crystal	symmetry	theory	result	experimental value
Co₅O₈	C2/m, monoclinic	r²SCAN+U	theoretical density 5.31 g cm⁻³; energy above the lowest-energy combination of other phases 138 meV/atom	-
BiCuOS	P4/nmm	r²SCAN+rVV10	theoretical density 8.42 g cm⁻³; energy above the lowest-energy combination of other phases -32 meV/atom; cohesive energy Ec 3.96 eV per atom	-
CrMnAs2	P-3m1	PBE	theoretical density 6.66 g cm⁻³; energy above the lowest-energy combination of other phases 39 meV/atom; cohesive energy Ec 3.68 eV per atom; density of states at the Fermi level 0.60 per eV per atom	-
PbSe	P6₃/mmc, hexagonal	r²SCAN+rVV10	theoretical density 6.72 g cm⁻³; energy above the lowest-energy combination of other phases 158 meV/atom; cohesive energy Ec 3.41 eV per atom	PbSe (Fm-3m): cohesive energy = 523 kJ/mol (heats of formation); PbSe (NaCl type, Fm-3m): density = 8.274 g/cm³ (300 K)